First-principles data

* 3C-SiC (space group F-43m) with 1.56% of the Si atoms replaced by In (7.6×10²⁰ cm⁻³), periodic array of neutral dopants, at the undoped r2SCAN lattice, no spin-orbit coupling: TASK on r2SCAN geometries (remark: not checked against measurements; its carriers are neither clearly free nor bound; the valence band edge is ill-defined) minority-spin VB edge shift (doped − undoped), lowest split level -0.181 eV, spectral weight of the lowest-energy component of the split valence band maximum in the minority-spin channel 51 %, ΔE_VBM (doped − undoped, 2nd-lowest sublevel, minority spin) 0.261 eV, spectral weight of the second-lowest VBM-derived level (minority spin) 46 %
* ZnO (P63mc) with Ge on 1.39% of the Zn sites (5.9×10²⁰ cm⁻³), periodic array of neutral dopants, at the undoped r2SCAN lattice, no spin-orbit coupling: LAK on r2SCAN geometries (remark: not checked against measurements) Ev(doped) − Ev(undoped) for the lowest sublevel of the split edge -0.297 eV, spectral weight of the lowest sublevel of the split valence band edge 16 %, energy of the second-lowest VBM-derived level in the doped crystal relative to the undoped VBM 0.043 eV, spectral weight carried by the second-lowest component of the split valence band maximum 77 %